Task: estimate the SOGGA result for La4Te2SeS in P2/m, monoclinic (remark: doubtful: the average over energy may be far from the value at the Fermi level itself, and can even change the other way).
Answer: near-Fermi-level density of states (DOS, window half-width ≈ 0.4 eV) 0.546 states/eV per atom

Q: What does r2SCAN meta-GGA give for molybdenum substituting for tungsten (Mo_W) (site 2 of 3) in tantalum tungsten nitride (TaW3N4) in Pmm2, orthorhombic (1 of 12 replaced)?
A: The substitutional energy is -0.61 eV.